First-principles data

Calculations on antipolar orthorhombic (Pbca) Hf0.5Zr0.5O2 with Gd on 6.25% of the cation sites and Ta on 6.25% of the cation sites (stress-free, one quasi-random Hf14Zr14Gd2Ta2O64 cell) with HSE06 on r²SCAN+rVV10 geometries (remark: not checked against measurements; 4f levels left out) yield a shift of the highest occupied level from its position in the polar Pca2_1 phase, using anion alignment of -0.11 eV and a conduction-band offset relative to the polar Pca21 phase (anion-aligned) of -0.12 eV. With DFT (PBEsol), we obtain for w-GaN:B with B at 12.5% of cation sites (no applied stress, one quasirandom Ga₄₂B₆N₄₈ supercell, single-domain homogeneous reversal by way of the h-BN-type structure) (remark: the same calculation in r2SCAN+rVV10 missed its lab check; real films switch at far lower fields) an intrinsic coercive field for forward switching, from the steepest slope of the energy path of 36.6 MV/cm and an intrinsic coercive field from the maximum slope of the switching path, backward of 36.5 MV/cm. Calculations on an In atom (neighbours O at 2.12, 2.16, 2.20, 2.27 and 2.45 Å; nearest metal Ga at 3.15 Å; 2.01 Å from the defect) with the most spin in its sphere at an O vacancy (charge +1; the missing O was bonded to 2 In and 2 Ga; nearest metals In at 2.0 Å, In at 2.4 Å, Ga at 2.4 Å, Ga at 2.7 Å and Zn at 3.1 Å) in amorphous In-Ga-Zn-O (In:Ga:Zn = 2:3:1) with HSE06 on r²SCAN geometries (remark: not checked against measurements; a learned potential made the glass; it may ionize in a larger cell; this method's Ga and In couplings were 30 to 70% too small in two measured radicals; the isotropic part lacks core polarization; this form is never the stable one in HSE06) yield a ¹¹⁵In isotropic hyperfine coupling constant of 3395 MHz, a ¹¹⁵In hyperfine coupling tensor principal component (smallest in magnitude) of 3323 MHz, an intermediate-magnitude principal value of the ¹¹⁵In hyperfine tensor of 3326 MHz and a ¹¹⁵In hyperfine interaction along the principal axis of strongest coupling of 3535 MHz. With RPBE, we obtain for a Ge dangling bond (backed by three Ge) near the interface of GeO2 on Ge(001) (1.5 Å into the Ge from interface 2, total charge 0, reaction: Ge-H → bare Ge + H in a nearby bond) (remark: one path at one site in one model; not checked against measurements) an E_a,fwd of 1.69 eV, a barrier height for the reverse reaction of 0.50 eV and a ΔE_rxn of 1.18 eV. Calculations on 2H-MoS2 (P63/mmc) with P on 2.08% of the S sites (7.7×10²⁰ cm⁻³) (bulk layered crystal, periodic array of neutral dopants, at the undoped r2SCAN+rVV10 lattice, no spin-orbit coupling) with TASK on r²SCAN+rVV10 geometries (remark: the same calculation in HSE06 missed its lab check; the band edge that is followed isn't the host's outermost in this method) yield a calculated Δ(E_C − E_V) on doping for the host-like band edges of -0.089 eV. With r²SCAN+rVV10 with HSE06 band edges, we obtain for interstitial F in AlSb (F-43m) (remark: a lower state may be missing) a q_max (stable charge states) of 1 e and a lowest value of q among the stable charge states of -1 e. With CCSD(T)//ωB97X-D3(BJ), we obtain for the gas-phase DI process e⁻ + CF₃COOH → CF₃CO₂⁺ (weakly associated fragments) + H + 2e⁻ (parent molecule: trifluoroacetic acid) a thermochemical threshold at 0 K of 12.35 eV. With LAK ΔSCF on r²SCAN geometries, we obtain for an Al atom (bonded to 5 O at 1.94 to 2.08 Å and 1 N at 2.04 Å; 2.3 Å into the amorphous Al2O3 from the electrode's outer plane) in a stack of amorphous Al2O3 between TiN(001) electrodes (remark: atoms' shifts narrowly missed their lab check; one small model of the interface; the stack has a lower, rebuilt form; the oxide's binding energies are probably too high) an Al 2p core-electron binding energy (CEBE) from the Fermi level, with one-line calibration to experiment of 76.31 eV. Calculations on N₂H₄* decomposition to 2 NH₂* on the (110) surface of molybdenum already carrying 2.3 cyclopentadienyl (Cp) groups per square nanometer (lateral cell area: 1.75 nm²) with r²SCAN+rVV10//rev-vdW-DF2 (remark: the same calculation in rev-vdW-DF2 missed its lab check on clean surfaces' barriers; any barrier to entering the layer is left out) yield an E_TS relative to the gas-phase reactant of -1.06 eV. Calculations on O-vacancy defect near the interface of an amorphous HfO₂ film on amorphous InGaZn₄O₇ (1.0 Å into the amorphous HfO2 from interface 1, total charge 0, reaction: the O vacancy + H2 → 2 H on its cations) with RPBE (remark: one path at one site in one model; not checked against measurements) yield an initial-state energy relative to the isolated neutral site and gas-phase H₂ of 0.87 eV, a TS energy referenced to the separated reactants, neutral site and gas-phase H₂ of 0.99 eV and a formation energy of the final state from the neutral site and gas-phase H₂ of -0.34 eV. With HSE06 on r²SCAN+rVV10 geometries, we obtain for a free-standing (101) film of 8 cation layers cut from non-polar orthorhombic (Pbcn) Hf0.5Zr0.5O2 (indexed on a 4.9 × 5.7 × 5.2 Å cell, Hf and Zr in alternate planes, bare) (remark: not checked against measurements; it may have no barrier to the lower form; only metastable) a specific surface energy (mean of both faces) of 1.54 J/m^2, a ΔE_tot w.r.t. the bulk P21/c phase of 575.8 meV per cation and an absolute value of the vacuum-level discontinuity across the film of 0.99 eV. Calculations on 2H-WSe₂ (P63/mmc) with 12.5% of the W atoms replaced by Ta (2.0×10²¹ cm⁻³) (bulk layered host at its undoped r2SCAN+rVV10 lattice constants, regularly spaced neutral dopants, without spin-orbit effects) with HSE06 on r²SCAN+rVV10 geometries (remark: this method missed its lab check) yield a rigid-band optical effective mass of the undoped host along the c axis at the same hole density of 1.50 m₀ and an optical mass for E ⊥ c in the rigid-band model of the undoped crystal at matched hole density of 0.687 m₀. With binary-encounter-Bethe (BEB) theory on Hartree-Fock orbitals with an ωB97M-V threshold, we obtain for gaseous SbMe3 (name: trimethylantimony) (remark: not checked against measurements) a ⟨σ_ion v⟩ for Maxwellian electrons at kT_e = 2 eV of 6.5e-16 m³/s, a ⟨σ_ion v⟩ for Maxwellian electrons at kT_e = 3 eV of 4.2e-15 m³/s, a ⟨σ_ion v⟩ for Maxwellian electrons at kT_e = 5 eV of 2.3e-14 m³/s and a ⟨σ_ion v⟩ for Maxwellian electrons at kT_e = 10 eV of 1.1e-13 m³/s. Calculations on an O atom (bonded to 1 Ga and 3 Zn; 3.92 Å from the defect) at interstitial H (charge -1; as a hydroxyl; nearest metals Zn at 2.3 Å, In at 2.6 Å, Ga at 2.7 Å, In at 2.8 Å and Ga at 2.8 Å) in amorphous In-Ga-Zn oxide (In:Ga:Zn = 1:1:4) with LAK on r²SCAN geometries (remark: such values missed their lab check; a learned potential made the glass; it may ionize in a larger cell; metals trap two of the electrons, and in HSE06 such forms are almost never as stable as charge +1; the sign means little, as η is near 1) yield an oxygen-17 quadrupolar coupling C_Q of -3.24 MHz. With B2GP-PLYP-D3(BJ)//ωB97X-D3(BJ), we obtain for the gas-phase dissociative ionization e⁻ + SiH2(iBu) → SiH(iBu) + H⁺ + 2 e⁻ (remark: not checked against measurements) a thermochemical threshold at 0 K of 16.45 eV. Calculations on an O atom (bonded to 1 Ga and 2 Zn; 2.49 Å from the defect) at interstitial H (charge +1; as a hydroxyl; nearest metals Zn at 2.4 Å, In at 2.7 Å, Ga at 2.8 Å, In at 2.8 Å and Zn at 3.0 Å) in amorphous In-Ga-Zn-O (In:Ga:Zn = 5:1:3) with LAK on r²SCAN geometries (remark: such values missed their lab check; a learned potential made the glass) yield an oxygen-17 quadrupolar coupling C_Q of 4.25 MHz. With DD-PBE0, we obtain for H_i in a-Ga-Zn-O (Ga:Zn = 2:1) (N = 168 atoms, sample 4, E_F − E_CBM = 0, with respect to ½H₂) (remark: a learned potential made the glass; not checked against measurements; includes a lasting rearrangement of the glass) a formation energy of the charge -1 defect at its most stable site as an OH group with two electrons trapped alongside of -0.49 eV. Calculations on attack by HF(aq) on the SiON model cluster Si(NH₂)₃-OSiH₃ with rupture of the Si–O bond (3 added explicit waters, c(etchant) = 1 mol/L, along the associative path) with ωB97M-V/C-PCM//B3LYP-D4 (remark: this method missed its lab check; the change with temperature is unreliable; probably overstates the barrier, as another protonated group would leave first) yield a log10(k_Eyring/s⁻¹) per bond at 80 °C with 1 mol/L etchant of 1.5. Calculations on the reaction Ru(cymene)(chd)(g) + 32 O3(g) → Ru(s) + 16 CO2(g) + 11 H2(g) + 32 O2(g) (chd: 1,3-cyclohexadiene, cymene: p-cymene) with ωB97M-V with measured sublimation enthalpies (remark: this method missed its lab check) yield a reaction enthalpy ΔH at T = 298 K of -125.81 eV. With DFT (r2SCAN), we obtain for ZnO (P63mc) at a doping level of 2.6×10²¹ cm⁻³ (6.25% substitution of Zn by Ga) (periodic dopants in the neutral charge state, lattice vectors of the r2SCAN-relaxed undoped host, spin-orbit effects omitted) (remark: the same calculation in HSE06 missed its lab check) a Fermi energy referenced to the VBM of 2.818 eV, an upward shift of the absorption onset energy of 1.815 eV, an electron optical mass of 0.583 m₀ and a bare free-carrier plasmon energy of 2.50 eV. Calculations on the dissociation of an isolated SF₂Br molecule into SFBr and F⁻ upon capture of a free electron with CCSD(T)//ωB97X-D3(BJ) (remark: not checked against measurements) yield a thermochemical threshold at 0 K of -1.38 eV. With DFT (LDA), we obtain for a rutile-based superlattice of TiO₂ and ZrO₂ layered parallel to the (100) plane (1/3 cation-layer stacking, stress-free, P2 symmetry, ideal rutile axes) (remark: the same calculation in r2SCAN+rVV10 missed its lab check; the cell is polar, so this may be a frozen ferroelectric's response; undoped rutile TiO2 comes out much too soft) a soft-mode frequency ω_s in the a direction of 186 cm^-1, a soft-mode wavenumber along b of 154 cm^-1, a soft-mode frequency ω_s in the c direction of 319 cm^-1, a soft-mode share of the a-axis lattice permittivity of 0.45, a ratio of the soft-mode dielectric strength to the ionic permittivity along b of 0.21 and a relative contribution of the soft mode to the lattice dielectric constant along c of 0.82. With RPBE//rev-vdW-DF2, we obtain for the dissociation of adsorbed Al(N(CH₃)₂)(Cp) into adsorbed Al(N(CH₃)₂) and adsorbed Cp on the Al/Rh-terminated RhAl(110) surface (remark: this method puts whole depositions too far uphill) a surface reaction energy ΔE, each adsorbate in its own cell of -0.26 eV. Calculations on a surface O atom (bonded to 2 Si, and to Al of the adsorbate; 0.4 Å below the adsorbate-free surface's top heavy atom) beside intact adsorbed AlMe3 on dried amorphous SiO₂ surface with strained, exposed Si and a free OH density of 1.4 nm⁻² (surface coverage 0.69 nm⁻²) with r²SCAN ΔSCF on r²SCAN+rVV10 geometries (remark: its lab check passed, but had no case like this; one small patch, and a learned potential made the glass; the surface is metastable, as it has a lower form; partly dissociated, with a bond stretched by over 18%; at best metastable, as a reacted form is lower) yield an E_B(O 1s) (adsorbate-free surface E_vac = 0, calibrated to one experimental line) of 538.47 eV, a ΔBE(O 1s) vs. the substrate peak of 0.30 eV, an O 1s BE shift from the substrate line (initial-state part only) of 0.79 eV and an O 1s core-level shift from the substrate line (final-state part only) of -0.49 eV.